Relaxed structures from a DFT study of cleavage through a sheet of Zr on Mo sites in the (001) plane of MoSi2 (I4/mmm); C11b structure, 2.44 Zr per nm² or 1 per 4 primitive cells of the plane, neutral cell, cut between atomic planes 1.33 Å apart, with Si outermost on both sides

They can include metastable forms, forms that only their symmetry keeps from distorting, and reference structures, such as a clean host or a free molecule. Many lattices were held, and may come from another functional. Learned potentials proposed many of the starting structures, and made any amorphous part.

A slab (11 Mo, 24 Si and 1 Zr atoms), relaxed in r2SCAN with the first 12 atoms held:
36
Lattice="6.4041 0 0 0 6.4041 0 0 0 22.9" pbc="T T F"
Si 1.602 1.6 10.159
Si 4.804 1.6 10.159
Si 1.602 4.802 10.159
Si 4.804 4.802 10.159
Mo 0.001 -0.001 11.446
Mo 3.203 -0.001 11.446
Mo 0.001 3.201 11.446
Mo 3.203 3.201 11.446
Si 1.602 1.6 12.734
Si 4.804 1.6 12.734
Si 1.602 4.802 12.734
Si 4.804 4.802 12.734
Si 3.206 0.002 6.354
Si 6.403 0.002 6.354
Si 3.206 3.199 6.354
Si 6.403 3.199 6.354
Mo 1.602 1.6 7.577
Mo 4.804 1.6 7.582
Mo 1.602 4.802 7.567
Mo 4.804 4.802 7.577
Si 0.004 3.204 8.843
Si 3.201 3.204 8.843
Si 0.004 6.401 8.843
Si 3.201 6.401 8.843
Si 3.213 0.009 14.072
Si 6.396 0.009 14.072
Si 3.213 3.192 14.072
Si 6.396 3.192 14.072
Mo 1.602 1.6 15.304
Mo 1.602 4.802 15.266
Mo 4.804 4.802 15.304
Zr 4.804 1.6 15.822
Si 0.167 3.367 16.631
Si 3.038 3.367 16.631
Si 0.167 6.238 16.631
Si 3.038 6.238 16.631

A periodic cell of the crystal with a sheet of the guest (Mo11ZrSi24), relaxed in r2SCAN with its height free:
{"group": "C2/m", "cell": {"a": 9.057, "b": 9.057, "c": 12.062, "beta": 100.82}, "sites": [["Mo", "2c", 0, 0, 0.5], ["Mo", "4f", 0.25, 0.25, 0.5], ["Mo", "4i", 0.1652, 0, 0.1648], ["Mo", "4i", 0.1672, 0.5, 0.1648], ["Mo", "8j", 0.0838, 0.249, 0.8352], ["Si", "4i", 0.0564, 0, 0.7258], ["Si", "4i", 0.0568, 0.5, 0.727], ["Si", "4i", 0.1108, 0.5, 0.943], ["Si", "4i", 0.1111, 0, 0.9443], ["Si", "4i", 0.2161, 0, 0.3871], ["Si", "4i", 0.2274, 0.5, 0.387], ["Si", "8j", 0.0283, 0.2442, 0.6129], ["Si", "8j", 0.1391, 0.2498, 0.0564], ["Si", "8j", 0.1936, 0.25, 0.2744], ["Zr", "2d", 0, 0.5, 0.5]]}
